β-Si3N4 / HSE06 / on-site force constant of Si (softest direction) 33.9 eV/Å² / on-site force constant of Si (intermediate direction) 37.0 eV/Å² / on-site force constant of Si (stiffest direction) 39.3 eV/Å²
α-Al2O3, interstitial silicon atom (Si_i), q = +4 / HSE06 / on-site force constant of Si (softest direction) 33.0 eV/Å² / on-site force constant of Si (intermediate direction) 33.0 eV/Å² / on-site force constant of Si (stiffest direction) 51.0 eV/Å²